Crystal & Functional & Remark & Result \\
\hline
*CH₂OH → *HCHO + *H over Ru(101̄5) & harmonic transition-state theory on rev-vdW-DF2 & this method missed its lab check on barriers & log10 k_fwd (s⁻¹) at 200 °C 8.8; log10 k_fwd (s⁻¹) at 300 °C 9.5; log10 k_fwd (s⁻¹) at 400 °C 10.1; base-10 logarithm of the per-site reverse rate constant in s⁻¹ at 300 °C and unit coverages 3.8 \\
Mo(PF₂)₂(PF₃)₃* dissociation into Mo(PF₂)(PF₃)₃* and PF₂* on Mo(110) & harmonic transition-state theory on RPBE//rev-vdW-DF2 & a bond is so stretched that an adsorbate may be little more than its pieces; the path may not begin at the reactant's pose & log10 k_fwd (s⁻¹) at 200 °C 9.0; log10 k_fwd (s⁻¹) at 300 °C 9.8; log10 k_fwd (s⁻¹) at 400 °C 10.3 \\